Calculated properties

[r2SCAN] BaY2Mg2C3 (P-1) (remark: the magnetic order is undecided): magnetic moment = 0.02 μ_B/atom
[r2SCAN] Zr3Pd4B3 (P321): magnetic moment = 0.00 μ_B/atom
[r2SCAN+U+rVV10] CrC3O6 (P-1) (remark: the magnetic order is undecided): magnetic moment = 0.00 μ_B/atom
[r2SCAN+rVV10] PdOsS3 (P-1): magnetic moment = 0.00 μ_B/atom
[r2SCAN+U] TiVO4 (P21) (remark: the magnetic order is undecided): magnetic moment = 0.17 μ_B/atom
[HSEsol] Cs2ZnSb2Te5 (Pnma): magnetic moment = 0.00 μ_B/atom
[r2SCAN+rVV10] CuCdSbSe3 (Cc): magnetic moment = 0.00 μ_B/atom
[r2SCAN+rVV10] Co5Al2Te3 (P3m1) (remark: the magnetic order is undecided): magnetic moment = 0.56 μ_B/atom